Simulation summary

Formula  Symmetry  System  Functional  Result
ordered Ge0.5Sn0.5BrI  R3m, no. 160  uniaxially strained by +2.4% along [1-100], zero transverse strain  rev-vdW-DF2  energy relative to the unstrained cell 1.896 meV/atom; uniaxial stress, positive in tension 0.764 GPa
ordered Cd0.5Zn0.5SnO3  R3, no. 146  +0.5% (0001) biaxial strain  SevenNet-0 (machine-learned potential)  energy relative to the unstrained cell 0.551 meV/atom; mean in-plane stress, positive in tension 1.382 GPa
ordered Hf0.75Zr0.25Se1.25Te0.75  Pm, no. 6  -3% (001) biaxial strain  PBE+D3(BJ)  energy relative to the unstrained cell 15.80 meV/atom; mean in-plane stress, positive in tension -3.192 GPa
wurtzite SiC  -  ε_[0001] = +1%, uniaxial  MACE-MPA-0+D3(BJ) (machine-learned potential)  energy relative to the unstrained cell 1.898 meV/atom; uniaxial stress, positive in tension 5.727 GPa
InCaRbP2  P-4m2, no. 115  ε_biax = +2.4% in the (001) plane, all other strains zero  GGA-PBEsol  energy relative to the unstrained cell 7.904 meV/atom; mean in-plane stress, positive in tension 1.543 GPa
zinc-blende Si0.5Ge0.5  -  -0.75% (001) biaxial strain  PET-MAD-S 1.6 (machine-learned potential)  energy relative to the unstrained cell 0.918 meV/atom; mean in-plane stress, positive in tension -0.961 GPa
SnTiS4  Imma, no. 74  -3% (001) biaxial strain  GGA-PBEsol  energy relative to the unstrained cell 9.869 meV/atom; mean in-plane stress, positive in tension -2.593 GPa
Al3Sc4N7  R-3m, no. 166  ε_biax = +2% in the (0001) plane, all other strains zero  MACE-MPA-0+D3(BJ) (machine-learned potential)  energy relative to the unstrained cell 13.94 meV/atom; mean in-plane stress, positive in tension 10.76 GPa
NiPtCoFe  Pmmm, no. 47  uniaxially strained by -1.5% along [010], zero transverse strain  EAM (force field)  energy relative to the unstrained cell 1.791 meV/atom; uniaxial stress, positive in tension -3.292 GPa
low quartz (SiO2)  -  -0.5% (0001) biaxial strain  PET-OMAD-S+D3(BJ) (machine-learned potential)  energy relative to the unstrained cell 0.157 meV/atom; mean in-plane stress, positive in tension -0.408 GPa
calcite-type ScBO3  -  sheared by +1.2% between the [0001] and [1-100] axes  vdW-DF-cx  energy relative to the unstrained cell 0.367 meV/atom; shear stress 0.984 GPa
ordered Ge0.5Si2.5N4  Pm, no. 6  sheared by +2.25% between the [010] and [001] axes  PET-OMat-S+D3(BJ) (machine-learned potential)  energy relative to the unstrained cell 1.508 meV/atom; shear stress 1.987 GPa